Simulation summary

bare W(110) vs. methylated amorphous SiO2 standing in for SiOCH, σ(Si-CH3) = 2.8 nm⁻², σ(OH) = 1.4 nm⁻², initial uptake of bis(ethylcyclopentadienyl)ruthenium after the inhibitor trimethoxy(propyl)silane (100 Pa; a layer with a one-molecule gap in each cell wherever it stays), gas-phase precursor at a pressure of 10 Pa by transition-state theory on r2SCAN+rVV10 (no better than guessing on published processes) (remark: this method missed its lab check on sticking probabilities; first steps on ideal surfaces, not a film's selectivity; one patch of a glass that a learned potential made; the limits are for a further step that takes 1 s or no time; the slab may have a lower form; this approach missed its lab check on selectivity) => lower limit of log10 of the uptake rate on W(110) over that on SiOCH (150 °C) 18.8, upper limit of log10 of the uptake rate on W(110) over that on SiOCH (150 °C) 22.8